{"compound": "Sn2W2S5Se3", "space_group": "P3m1, no. 156", "method": "EV93", "density of electronic states g(E) within roughly 0.4 eV on either side of the Fermi level [states/eV per atom]": 0.276}